First-principles data

| compound | space group | system | theory | result | observed |
|---|---|---|---|---|---|
| tetragonal Bi2O2Te | No. 139 | -1.6% isotropic strain within the (001) plane | MACE-MPA-0 (machine-learned potential) | strain-induced change in total energy 5.374 meV/atom; mean in-plane normal stress in the tension-positive convention -2.651 GPa | - |
| rhombohedral ZnMgSe2 | No. 160 | -1.5% isotropic strain within the (0001) plane | PBEsol | average volume per atom 24 A^3/atom | - |
| monoclinic RuMo | No. 11 | - | HSE06 | calculated band gap 0.0 eV | Mo0.5Ru0.5 (alloy): band gap 0 eV (a metal, no gap) |
| cubic AuCuDy2 | No. 225 | - | PET-OMat-S (machine-learned potential) | ΔEf -0.6 eV per atom | - |